DFT results

formula; system; theory; Hirshfeld atomic charge of Br [e]; lowest Hirshfeld (stockholder) charge at any one fluorine centre [e]; most positive Hirshfeld charge on a single F atom [e]; Hirshfeld spin population ρ_spin(Br); minimum Hirshfeld spin population on any F atom; highest Hirshfeld spin population among the fluorine atoms
gaseous BrF5⁺; doublet, cation of: bromine pentafluoride; ωB97X-D3(BJ); 1.00; -0.01; 0.04; 0.28; -0.02; 0.18